Relaxed structures from a DFT study of interstitial N in GaAlSb2 (P-4m2)

They can include metastable forms and reference structures, such as a clean host or a free molecule. Learned potentials proposed many of the starting structures, and made any amorphous part.

A periodic cell (Al12Ga12NSb24, charge -1), relaxed in HSE06 with forces of up to 0.22 eV/Å left:
49
Lattice="-4.3383 -8.6766 -6.1288 4.3383 -8.6766 6.1288 -8.6766 4.3383 6.1288" pbc="T T T"
Al -2.234 -6.591 -3.015
Al -6.502 -6.318 -3.032
Sb -2.158 -13.085 -1.6
Sb -6.546 -8.621 -1.636
Sb -2.191 -4.37 -1.556
Sb -2.21 -8.766 -1.513
Ga -4.384 -4.331 -0.062
Ga -4.442 -8.783 -0.049
Ga -8.654 -4.378 -0.036
Ga -0.017 -4.379 -0.025
Ga -0.037 -0.042 -0.007
Sb -4.404 -11.004 1.382
Sb 0.017 -10.924 1.433
Sb -4.395 -6.556 1.373
Sb 0.034 -6.58 1.438
Sb -0.022 -15.21 1.514
Sb -8.654 -6.571 1.482
Sb -0.012 -2.211 1.51
Sb -8.735 -2.313 1.621
Sb -4.277 -2.285 1.599
Al -2.218 -10.523 2.816
Al -2.21 -7.012 2.781
Al -6.487 -10.93 3.007
Al -10.836 -6.552 3.021
Al -6.47 -6.573 3.014
Al 2.107 -10.853 3.074
Al -6.495 -2.232 3.062
Al -2.131 -2.232 3.134
N -2.3 -8.777 3.247
Sb -2.159 -4.588 4.357
Sb -2.183 -12.71 4.518
Sb -6.45 -8.758 4.543
Sb -6.456 -4.416 4.55
Sb -6.523 -13.053 4.603
Sb 2.111 -8.696 4.609
Sb -6.519 -0.047 4.577
Sb -2.202 -8.155 5.236
Ga -8.641 -8.75 6.042
Ga -4.235 -4.457 6.031
Ga -0.075 -4.485 5.976
Ga -8.627 -4.413 6.055
Ga -4.33 -0.069 6.092
Ga -4.462 -8.796 6.326
Ga 0.079 -8.768 6.309
Sb -4.311 -2.274 7.579
Sb -4.393 -6.528 7.713
Sb 0.03 -6.502 7.7
Al -6.493 -2.233 9.126
Al -2.175 -6.54 9.193

A periodic cell (Al12Ga12NSb24, charge -3), relaxed in HSE06 with forces of up to 0.20 eV/Å left:
49
Lattice="-4.3383 -8.6766 -6.1288 4.3383 -8.6766 6.1288 -8.6766 4.3383 6.1288" pbc="T T T"
Al -6.552 -6.386 -3.016
Sb -2.187 -12.79 -1.738
Sb -2.184 -4.566 -1.748
Sb -6.448 -8.671 -1.59
Sb -6.691 -4.323 -1.373
Sb -2.142 -8.653 -1.289
Ga -4.317 -4.339 -0.175
Ga -4.243 -13.027 -0.07
Ga -0.13 -12.933 -0.088
Ga -0.114 -4.422 -0.126
Ga -4.358 -8.679 0.09
Ga 0.035 -8.67 0.141
Ga -12.524 -4.334 0.435
Ga -9.274 -4.343 0.451
Sb -0.136 -15.019 1.504
Sb -4.319 -10.89 1.545
Sb -4.319 -6.446 1.515
Sb -0.101 -2.347 1.486
Sb -4.326 -2.2 1.459
Sb -8.573 -2.041 1.541
Sb 0.037 -10.869 1.568
Sb -8.566 -6.643 1.55
Sb 0.077 -6.464 1.557
N -10.901 -4.326 1.677
Al -10.868 -5.91 2.704
Al -10.883 -2.732 2.702
Al -6.509 -10.847 3.035
Al -2.135 -6.5 3.034
Al -2.202 -2.203 3.04
Al -2.141 -10.943 3.11
Al -6.442 -6.518 3.098
Al -6.435 -2.153 3.056
Al 2.156 -10.867 3.184
Al 2.186 -6.492 3.192
Sb -6.546 -13.05 4.465
Sb -2.136 -8.684 4.549
Sb -6.521 -8.698 4.618
Sb -2.17 -4.351 4.613
Sb -6.525 -4.328 4.62
Sb -6.494 0.008 4.598
Sb 2.344 -8.685 4.683
Ga 0.086 -8.688 6.041
Ga -4.299 -8.635 6.082
Ga -4.341 -4.352 6.149
Ga -4.28 -0.045 6.08
Sb 0.012 -6.526 7.605
Sb -4.395 -6.52 7.661
Sb -4.364 -2.174 7.658
Al -2.17 -6.545 9.111

A periodic cell (Al12Ga12NSb24, charge -2, net moment 1 μB), relaxed in HSE06 with forces of up to 0.22 eV/Å left:
49
Lattice="-4.3383 -8.6766 -6.1288 4.3383 -8.6766 6.1288 -8.6766 4.3383 6.1288" pbc="T T T"
Al -6.567 -6.38 -3.01
Sb -2.185 -12.802 -1.711
Sb -2.185 -4.553 -1.702
Sb -6.45 -8.668 -1.593
Sb -6.709 -4.321 -1.357
Sb -2.15 -8.656 -1.262
Ga -4.347 -4.358 -0.16
Ga -4.262 -13.013 -0.067
Ga -0.109 -12.925 -0.089
Ga -4.378 -8.675 0.098
Ga 0.051 -8.669 0.134
Ga -12.524 -4.334 0.415
Ga -9.272 -4.341 0.449
Sb -0.151 -15.01 1.515
Sb -4.328 -6.449 1.532
Sb -0.108 -2.351 1.485
Sb -4.32 -2.197 1.452
Sb -4.321 -10.889 1.553
Sb 0.024 -10.869 1.57
Sb -8.568 -6.644 1.56
Sb 0.074 -6.469 1.563
Sb -8.571 -2.032 1.551
N -10.909 -4.32 1.663
Al -10.873 -5.901 2.685
Al -10.888 -2.734 2.68
Al -6.51 -10.844 3.038
Al -2.138 -6.498 3.037
Al -2.206 -2.206 3.04
Al -2.148 -10.947 3.116
Al 2.169 -10.865 3.137
Al -6.449 -6.521 3.11
Al -6.427 -2.158 3.053
Al 2.196 -6.501 3.16
Sb -6.535 -13.053 4.464
Sb -2.134 -8.684 4.544
Sb -6.513 -8.701 4.622
Sb -2.176 -4.351 4.614
Sb -6.521 -4.326 4.619
Sb -6.479 0.007 4.59
Sb 2.354 -8.693 4.699
Ga 0.083 -8.69 6.027
Ga -8.752 -0.097 6.003
Ga -4.293 -8.64 6.076
Ga -4.342 -4.347 6.143
Ga -4.276 -0.039 6.078
Sb -4.379 -6.52 7.649
Sb 0.016 -6.528 7.596
Sb -4.355 -2.172 7.652
Al -2.162 -6.544 9.103

A periodic cell (Al12Ga12NSb24, charge +1), relaxed in DD-RSH-CAM with forces of up to 0.25 eV/Å left:
49
Lattice="-4.3383 -8.6766 -6.1288 4.3383 -8.6766 6.1288 -8.6766 4.3383 6.1288" pbc="T T T"
Al -6.507 -6.498 -3.141
N -2.239 -8.674 -2.816
Sb -2.2 -12.611 -1.607
Sb -6.537 -8.691 -1.636
Sb -2.185 -4.694 -1.644
Sb -6.488 -4.358 -1.601
Sb -2.199 -8.776 -0.806
Ga -0.063 -12.93 -0.062
Ga -4.315 -4.388 -0.081
Ga -8.645 -4.34 -0.089
Ga -4.338 -12.966 -0.05
Ga -4.64 -8.714 0.188
Sb -0.072 -15.159 1.392
Sb -8.65 -6.515 1.426
Sb -8.649 -2.18 1.435
Sb -4.33 -2.205 1.45
Sb -0.099 -2.231 1.392
Sb -4.42 -10.919 1.642
Sb 0.03 -10.891 1.617
Sb -4.383 -6.458 1.585
Sb 0.014 -6.404 1.613
Al -10.897 -6.059 2.727
Al -10.881 -2.597 2.772
Al -6.504 -2.17 2.975
Al -2.188 -2.215 3.009
Al 2.201 -10.998 3.117
Al -6.601 -10.87 3.125
Al -2.184 -10.831 3.068
Al -6.577 -6.518 3.07
Al -2.191 -6.496 3.084
Al 2.187 -6.32 3.111
Sb 2.14 -8.661 4.495
Sb -6.504 -4.313 4.547
Sb -6.509 -0.014 4.506
Sb -6.539 -13.059 4.595
Sb -6.546 -8.67 4.591
Sb -2.178 -8.667 4.579
Sb -2.214 -4.323 4.609
Ga -8.708 -0.069 5.998
Ga -4.356 -8.667 6.09
Ga 0.015 -8.679 6.079
Ga 4.256 -8.689 6.058
Ga -4.355 -0.017 6.054
Ga -4.387 -4.342 6.153
Ga -8.429 -4.312 6.332
Sb 0.009 -6.493 7.586
Sb -4.36 -6.529 7.654
Sb -4.374 -2.139 7.652
Al -2.159 -6.499 9.131

A periodic cell (Al12Ga12NSb24, net moment 1 μB), relaxed in DD-RSH-CAM with forces of up to 0.21 eV/Å left:
49
Lattice="-4.3383 -8.6766 -6.1288 4.3383 -8.6766 6.1288 -8.6766 4.3383 6.1288" pbc="T T T"
Al -6.496 -6.498 -3.143
N -2.233 -8.682 -2.827
Sb -2.192 -12.656 -1.66
Sb -2.171 -4.699 -1.652
Sb -6.514 -8.676 -1.615
Sb -6.477 -4.344 -1.614
Sb -2.197 -8.97 -0.813
Ga -4.313 -12.943 -0.057
Ga -0.077 -12.924 -0.071
Ga -4.304 -4.367 -0.078
Ga -8.634 -4.339 -0.095
Ga -4.599 -8.661 0.211
Sb -0.058 -15.151 1.386
Sb -8.654 -6.514 1.415
Sb -8.663 -2.175 1.428
Sb -0.104 -2.226 1.395
Sb -4.333 -2.188 1.461
Sb -4.425 -10.889 1.63
Sb 0.051 -10.881 1.608
Sb -4.407 -6.424 1.599
Sb 0.022 -6.407 1.619
Al -10.896 -6.071 2.732
Al -10.886 -2.6 2.807
Al -6.518 -2.173 2.981
Al -2.186 -2.199 3.024
Al 2.196 -11.029 3.128
Al -6.598 -10.883 3.124
Al -2.176 -10.822 3.051
Al -6.594 -6.492 3.082
Al -2.196 -6.481 3.077
Al 2.188 -6.349 3.125
Sb 2.132 -8.688 4.478
Sb -6.51 -0.01 4.503
Sb -6.552 -13.061 4.605
Sb -6.553 -8.669 4.579
Sb -2.176 -8.659 4.571
Sb -6.535 -4.306 4.57
Sb -2.204 -4.32 4.608
Ga -8.705 -0.071 6.011
Ga -4.36 -8.66 6.081
Ga 0.013 -8.668 6.082
Ga 4.234 -8.691 6.069
Ga -4.386 -4.341 6.143
Ga -4.348 -0.022 6.052
Ga -8.473 -4.294 6.353
Sb 0.016 -6.473 7.579
Sb -4.375 -2.149 7.648
Sb -4.363 -6.528 7.654
Al -2.155 -6.494 9.129

A periodic cell (Al12Ga12NSb24, charge -1), relaxed in DD-RSH-CAM with forces of up to 0.36 eV/Å left:
49
Lattice="-4.3383 -8.6766 -6.1288 4.3383 -8.6766 6.1288 -8.6766 4.3383 6.1288" pbc="T T T"
Al -2.237 -6.594 -3.013
Al -6.501 -6.305 -3.028
Sb -2.159 -13.082 -1.604
Sb -6.547 -8.612 -1.647
Sb -2.191 -4.37 -1.563
Sb -2.212 -8.767 -1.513
Ga -4.384 -4.33 -0.065
Ga -4.447 -8.787 -0.048
Ga -8.652 -4.381 -0.039
Ga -0.018 -4.379 -0.025
Ga -0.038 -0.043 -0.006
Sb -4.403 -11.011 1.389
Sb 0.015 -10.927 1.44
Sb -4.397 -6.557 1.377
Sb 0.035 -6.58 1.446
Sb -0.025 -15.21 1.52
Sb -8.654 -6.573 1.487
Sb -0.014 -2.211 1.518
Sb -8.736 -2.32 1.629
Sb -4.275 -2.289 1.608
Al -2.219 -10.517 2.817
Al -2.212 -7.013 2.779
Al -6.486 -10.931 3.007
Al -6.471 -6.571 3.014
Al -10.836 -6.549 3.021
Al 2.106 -10.851 3.075
Al -6.495 -2.23 3.062
Al -2.129 -2.229 3.142
N -2.303 -8.775 3.246
Sb -2.156 -4.595 4.34
Sb -2.182 -12.694 4.512
Sb -6.447 -8.757 4.534
Sb -6.452 -4.414 4.546
Sb -6.524 -13.053 4.597
Sb 2.109 -8.693 4.602
Sb -6.518 -0.046 4.572
Sb -2.204 -8.157 5.227
Ga -8.639 -8.752 6.039
Ga -4.227 -4.46 6.027
Ga -0.078 -4.49 5.973
Ga -8.625 -4.413 6.056
Ga -4.328 -0.071 6.092
Ga -4.465 -8.8 6.329
Ga 0.081 -8.77 6.311
Sb -4.31 -2.279 7.584
Sb -4.394 -6.527 7.718
Sb 0.032 -6.502 7.709
Al -6.491 -2.23 9.125
Al -2.176 -6.54 9.192

A periodic cell (Al12Ga12NSb24, charge -3), relaxed in DD-RSH-CAM with forces of up to 0.27 eV/Å left:
49
Lattice="-4.3383 -8.6766 -6.1288 4.3383 -8.6766 6.1288 -8.6766 4.3383 6.1288" pbc="T T T"
Al -6.557 -6.378 -3.009
Sb -2.187 -12.775 -1.758
Sb -2.188 -4.579 -1.766
Sb -6.447 -8.668 -1.6
Sb -6.716 -4.321 -1.358
Sb -2.14 -8.652 -1.294
Ga -4.321 -4.339 -0.184
Ga -4.235 -13.028 -0.075
Ga -0.136 -12.93 -0.093
Ga -0.121 -4.425 -0.132
Ga -4.36 -8.679 0.091
Ga 0.037 -8.671 0.147
Ga -12.524 -4.334 0.433
Ga -9.277 -4.343 0.45
Sb -0.143 -15.015 1.51
Sb -4.317 -10.893 1.55
Sb -4.318 -6.441 1.518
Sb -0.106 -2.351 1.488
Sb -4.326 -2.202 1.459
Sb -8.568 -2.04 1.547
Sb 0.038 -10.873 1.58
Sb -8.562 -6.644 1.556
Sb 0.085 -6.46 1.566
N -10.902 -4.325 1.671
Al -10.869 -5.906 2.698
Al -10.884 -2.735 2.696
Al -6.509 -10.846 3.033
Al -2.133 -6.499 3.032
Al -2.205 -2.205 3.041
Al -2.142 -10.95 3.117
Al -6.438 -6.518 3.101
Al -6.431 -2.151 3.058
Al 2.157 -10.868 3.196
Al 2.189 -6.491 3.204
Sb -6.548 -13.053 4.452
Sb -2.13 -8.685 4.542
Sb -6.522 -8.7 4.615
Sb -2.168 -4.352 4.611
Sb -6.526 -4.326 4.614
Sb -6.496 0.01 4.596
Sb 2.37 -8.685 4.692
Ga 0.096 -8.689 6.037
Ga -4.297 -8.635 6.08
Ga -4.278 -0.047 6.079
Ga -4.341 -4.352 6.151
Sb 0.014 -6.527 7.608
Sb -4.402 -6.521 7.669
Sb -4.369 -2.174 7.667
Al -2.171 -6.548 9.105

A periodic cell (Al12Ga12NSb24, charge -2, net moment 1 μB), relaxed in DD-RSH-CAM with forces of up to 0.36 eV/Å left:
49
Lattice="-4.3383 -8.6766 -6.1288 4.3383 -8.6766 6.1288 -8.6766 4.3383 6.1288" pbc="T T T"
Al -6.572 -6.371 -3.003
Sb -2.185 -12.788 -1.735
Sb -2.19 -4.566 -1.725
Sb -6.448 -8.666 -1.603
Sb -2.148 -8.655 -1.267
Sb -6.733 -4.319 -1.341
Ga -4.349 -4.358 -0.17
Ga -4.253 -13.015 -0.073
Ga -0.118 -12.922 -0.094
Ga -4.379 -8.675 0.098
Ga 0.052 -8.671 0.14
Ga -12.524 -4.333 0.415
Ga -9.275 -4.341 0.448
Sb -0.158 -15.006 1.522
Sb -4.327 -6.444 1.535
Sb -0.111 -2.356 1.489
Sb -4.32 -2.199 1.452
Sb -4.319 -10.893 1.559
Sb 0.026 -10.873 1.584
Sb -8.564 -6.646 1.568
Sb 0.081 -6.465 1.572
Sb -8.568 -2.029 1.56
N -10.911 -4.319 1.659
Al -10.874 -5.896 2.68
Al -10.89 -2.738 2.676
Al -6.511 -10.843 3.036
Al -2.136 -6.497 3.034
Al -2.208 -2.207 3.041
Al -2.149 -10.954 3.122
Al -6.446 -6.521 3.113
Al -6.422 -2.156 3.055
Al 2.169 -10.865 3.151
Al 2.198 -6.501 3.172
Sb -6.538 -13.056 4.452
Sb -2.128 -8.685 4.536
Sb -6.515 -8.703 4.62
Sb -2.174 -4.352 4.611
Sb -6.522 -4.324 4.614
Sb -6.48 0.011 4.588
Sb 2.38 -8.692 4.706
Ga 0.094 -8.691 6.022
Ga -8.761 -0.1 5.994
Ga -4.29 -8.639 6.073
Ga -4.344 -4.348 6.145
Ga -4.273 -0.041 6.077
Sb 0.018 -6.529 7.599
Sb -4.387 -6.522 7.658
Sb -4.36 -2.171 7.661
Al -2.163 -6.547 9.097

A periodic cell (Al12Ga12NSb24, net moment 1 μB), relaxed in HSE06:
49
Lattice="-4.3383 -8.6766 -6.1288 4.3383 -8.6766 6.1288 -8.6766 4.3383 6.1288" pbc="T T T"
Al -2.235 -6.537 -3.032
Al -6.476 -6.33 -3.004
Sb -2.189 -13.025 -1.606
Sb -6.55 -8.666 -1.631
Sb -2.204 -4.333 -1.556
Sb -2.208 -8.712 -1.535
Ga -4.434 -8.714 -0.071
Ga -8.659 -4.303 -0.063
Ga -4.397 -4.271 -0.082
Sb -4.428 -10.91 1.405
Sb 0.003 -10.854 1.425
Sb -4.424 -6.497 1.362
Sb 0.031 -6.512 1.414
Sb -0.029 -15.164 1.511
Sb -8.669 -6.49 1.459
Sb -0.031 -2.18 1.511
Sb -8.734 -2.232 1.596
Sb -4.298 -2.225 1.587
Al -2.215 -6.953 2.733
Al -2.219 -10.428 2.8
Al -6.522 -10.878 3.021
Al -10.849 -6.498 3.007
Al -6.504 -6.505 2.996
Al 2.074 -10.824 3.087
Al -2.148 -2.311 3.118
Al -6.511 -2.161 3.051
N -2.233 -8.684 3.309
Sb -2.185 -12.673 4.495
Sb -6.524 -8.683 4.528
Sb -2.176 -4.677 4.463
Sb -6.481 -4.353 4.529
Sb -6.539 -13.008 4.599
Sb 2.143 -8.645 4.585
Sb -6.517 0.002 4.576
Sb -2.194 -8.404 5.321
Ga -0.05 -4.418 6.028
Ga -8.642 -4.349 6.04
Ga -8.698 -8.693 6.059
Ga 4.303 -8.672 6.134
Ga -4.303 -4.4 6.055
Ga -8.697 0.02 6.081
Ga -4.334 -0.008 6.096
Ga -4.598 -8.688 6.333
Ga 0.213 -8.658 6.362
Sb -4.333 -2.214 7.579
Sb -4.419 -6.455 7.737
Sb 0.042 -6.424 7.754
Al -6.513 -2.172 9.121
Al -2.188 -6.498 9.202

A periodic cell (Al12Ga12NSb24, charge -1), relaxed in DD-RSH-CAM with forces of up to 0.18 eV/Å left:
49
Lattice="-4.3383 -8.6766 -6.1288 4.3383 -8.6766 6.1288 -8.6766 4.3383 6.1288" pbc="T T T"
Al -6.483 -6.448 -3.129
N -2.281 -8.583 -2.886
Sb -2.178 -12.778 -1.779
Sb -6.479 -8.607 -1.567
Sb -2.165 -4.651 -1.632
Sb -6.467 -4.281 -1.605
Sb -2.204 -9.18 -0.908
Ga -4.245 -12.893 -0.087
Ga -0.107 -12.87 -0.131
Ga -8.628 -4.278 -0.071
Ga -4.298 -4.293 -0.055
Ga -8.67 -8.639 -0.049
Ga -4.474 -8.548 0.193
Ga 0.073 -8.533 0.186
Sb -0.062 -15.063 1.372
Sb -8.65 -6.449 1.446
Sb -0.092 -2.154 1.427
Sb -8.651 -2.1 1.44
Sb -4.324 -2.116 1.488
Sb -4.393 -10.814 1.596
Sb 0.057 -10.817 1.553
Sb -4.392 -6.346 1.623
Sb 0.063 -6.344 1.608
Al -10.889 -6.002 2.782
Al -10.893 -2.51 2.811
Al -2.152 -10.78 3.026
Al -6.513 -2.132 3.006
Al 2.179 -11.034 3.099
Al -6.557 -10.839 3.102
Al 2.212 -6.452 3.136
Al -6.576 -6.425 3.102
Al -2.153 -6.415 3.059
Al -2.169 -2.13 3.06
Sb 2.136 -8.741 4.493
Sb -2.158 -8.608 4.546
Sb -6.495 0.047 4.518
Sb -6.547 -13.004 4.611
Sb -6.534 -8.625 4.568
Sb -6.571 -4.253 4.611
Sb -2.167 -4.28 4.612
Ga -8.695 0.011 6.035
Ga -4.334 -8.6 6.068
Ga 0.012 -8.61 6.097
Ga 4.238 -8.627 6.09
Ga -4.368 -4.286 6.117
Sb -4.359 -6.468 7.649
Sb 0.03 -6.406 7.587
Sb -4.353 -2.125 7.646
Al -2.149 -6.439 9.131

A periodic cell (Al12Ga12NSb24, charge -1), relaxed in r2SCAN+rVV10 with forces of up to 0.16 eV/Å left:
49
Lattice="-4.3383 -8.6766 -6.1288 4.3383 -8.6766 6.1288 -8.6766 4.3383 6.1288" pbc="T T T"
Al -6.478 -6.447 -3.124
N -2.29 -8.579 -2.897
Sb -2.178 -12.791 -1.767
Sb -6.472 -8.607 -1.554
Sb -2.165 -4.649 -1.62
Sb -6.473 -4.279 -1.591
Sb -2.205 -9.175 -0.893
Ga -4.25 -12.896 -0.084
Ga -0.103 -12.872 -0.128
Ga -8.669 -8.632 -0.057
Ga -8.626 -4.278 -0.059
Ga -4.302 -4.296 -0.058
Ga -4.471 -8.55 0.198
Ga 0.071 -8.533 0.188
Sb -0.066 -15.067 1.354
Sb -8.653 -6.454 1.44
Sb -0.09 -2.158 1.413
Sb -8.649 -2.095 1.431
Sb 0.062 -10.816 1.547
Sb -4.323 -2.12 1.473
Sb -4.399 -10.818 1.594
Sb -4.393 -6.344 1.613
Sb 0.058 -6.347 1.598
Al -10.893 -6.013 2.785
Al -10.896 -2.494 2.804
Al -2.152 -10.781 3.029
Al -6.51 -2.131 3.006
Al 2.186 -11.032 3.099
Al -6.564 -10.839 3.107
Al -6.577 -6.423 3.102
Al -2.156 -6.409 3.063
Al -2.167 -2.125 3.056
Sb 2.138 -8.739 4.507
Sb -6.498 0.047 4.528
Sb -6.536 -13.007 4.621
Sb -6.535 -8.621 4.578
Sb -2.154 -8.606 4.555
Sb -6.575 -4.252 4.622
Sb -2.173 -4.272 4.623
Ga -8.698 0.005 6.035
Ga -4.33 -8.602 6.062
Ga 0.012 -8.608 6.099
Ga 4.249 -8.633 6.086
Ga -4.374 -4.286 6.117
Sb -4.356 -6.473 7.633
Sb 0.035 -6.406 7.58
Sb -4.349 -2.119 7.625
Al -2.148 -6.441 9.131
Al -6.462 -2.121 9.253
